DFT results

LiCuThSe3 (Cmcm, No. 63) by r²SCAN shifted to the HSE06 gap → calculated excess of the optical onset over the energy gap 0.37 eV, E_onset (direct absorption, α = 10/μm) 3.18 eV, direct-transition absorption coefficient α(589 nm) 0.00 per μm, ideal solar cell efficiency η (thickness L = 0.5 μm, direct absorption) 11.2 %
PbIn2UBr8 (P-1, No. 2) by r²SCAN+U shifted to the HSE06 gap → calculated excess of the optical onset over the energy gap 0.08 eV, E_onset (direct absorption, α = 10/μm) 4.27 eV, direct-transition absorption coefficient α(589 nm) 0.00 per μm, ideal solar cell efficiency η (thickness L = 0.5 μm, direct absorption) 15.9 %
InSbS3 (Pnma) by r²SCAN+rVV10 → bulk-to-shear modulus ratio 1.84, P-wave velocity V_P 3.63 km s⁻¹, shear sound velocity 2.03 km s⁻¹, average elastic wave velocity v_m 2.26 km s⁻¹, Θ_D 235 K, minimum lattice thermal conductivity 0.52 W/m·K
HfTiPd (P4/mmm, No. 123) by r2SCAN → spectral extent of optical hyperbolicity 0.00 eV, mean imaginary part of the interband dielectric function from 800 to 2500 nm 35
Ta3Mo (Cmmm, No. 65) by r2SCAN → volume-normalised absorption cross-section of a small spherical particle in water over 400–700 nm 14 μm²/μm³, volume-normalised absorption cross-section of a small spherical particle in water over 700–1350 nm 5.1 μm²/μm³
Rb4SrNp3O12 (Im-3m) by r2SCAN → net magnetization 0.0 μB/atom
Tl6Se2S (C2/m, No. 12) by r²SCAN+rVV10 shifted to the HSE06 gap → refractive index in the long-wavelength limit 3.61, electronic part of the relative permittivity (ε_el) 13.0, n at 589 nm 4.76, long-wavelength birefringence 0.154, refractive-index anisotropy at 589 nm 0.375, E_onset (direct absorption, α = 1/μm) 1.32 eV
CsBa2Mn2F11 (I4/mmm, No. 139) by r²SCAN+U → average electron effective mass 7.80 m0
Sr2RhPd4Sb3 (P-4m2) by r2SCAN → ⟨V_Bader⟩(Sr) 18.8 Å^3, ⟨V_Bader⟩(Rh) 21.3 Å^3, ⟨V_Bader⟩(Pd) 21.6 Å^3, ⟨V_Bader⟩(Sb) 25.0 Å^3
Ca3Mg2Ag3 (P63/mcm) by r2SCAN → spectral extent of optical hyperbolicity 0.00 eV, mean imaginary part of the interband dielectric function from 800 to 2500 nm 39
Ba3GeAs4 (Pnma, No. 62) by HSE06 → calculated E_g 1.2 eV
BaZn2AlGe (Imm2, No. 44) by r2SCAN → compression modulus 56 GPa
TaNbCTe2 (P3m1, No. 156) by r²SCAN+rVV10 → abs(C_Q) for Nb 9.13 MHz, highest nuclear quadrupole resonance frequency of niobium 1.52 MHz, electric field gradient V_zz at C 0.07 ×10²¹ V/m², EFG asymmetry parameter η at the C site 0.00
Li4NCl (R-3m) by HSE06 → calculated E_g 2.8 eV
NaTl3Os2O9 (Cmcm, No. 63) by r2SCAN → largest sphere-integrated spin magnetic moment 0.34 Bohr magnetons, relative energy of the lowest-lying non-altermagnetic spin structure (lowest altermagnet taken as zero) -93 meV per magnetic atom
Mo2SbSe2 (P21/m, No. 11) by r2SCAN → imaginary part of the interband dielectric function at 0.5 eV 13, imaginary part of the interband dielectric function at 0.75 eV 12, imaginary part of the interband dielectric function at 1 eV 11, imaginary part of the interband dielectric function at 1.25 eV 9.8, imaginary part of the interband dielectric function at 1.5 eV 9.4, imaginary part of the interband dielectric function at 2 eV 11